- cubic ZrO2: r2SCAN+rVV10 formation energy -3.76 eV/atom [experiment: ZrO2 (phase not stated): formation enthalpy -1097.5 kJ/mol (298 K)]
- Hf1 La4 N6 Nb2 O6 Ti1 (0 1 0) surface (P1): DFT-r2SCAN surface energy 1.49 J/m2
- Ba3Bi2O (Pbam): r2SCAN+rVV10 magnetic moment 0.00 μB/atom
- Ca9 I8 O16 Si4 Sn3 (P1): r2SCAN+rVV10 largest acousto-optic figure of merit for longitudinal sound 95.19 10⁻¹⁵ s³/kg, largest Brillouin figure n⁷p²/ρv 1020 10⁻⁹ m² s/kg, change of the mean refractive index with pressure 40.38 10⁻³ per GPa, largest stress-optic coefficient 46.04 per TPa
- Sc4Hf2TaWOs8 (P4/mmm): DFT-r2SCAN volume 16.2 Å³/atom
- Ge1 Hg1 S4 Zn1 (I-4): DFT-r2SCAN shear modulus 21 GPa, Young's modulus 54 GPa
- B2 O1 S2 (R-3m): rev-vdW-DF2 formation energy -1.11 eV/atom
- Al1 Ga1 O5 Sn1 (Cm): DFT-r2SCAN density 4.89 g/cm³, energy above competing phases 98 meV/atom, cohesive energy 5.25 eV/atom
- MgGaAlSiN4 (I-4), (110) surface: DFT-r2SCAN surface energy 2.26 J/m2
- InGeSe (P-3m1): HSE06+D3 computed least direct gap 0.96 eV, computed band gap with spin-orbit coupling 0.93 eV, density 5.62 g/cm³, energy above competing phases 12 meV/atom
- Lu5 N4 Y1 (R-3m): DFT-PBEsol (remark: the magnetic order is undecided) magnetic moment 0.09 μB/atom
- Cs3 Ge1 (I-43m), wavelength: 555, thickness: 200: r2SCAN, from the optical spectrum plasma energy of the free electrons 1.53 eV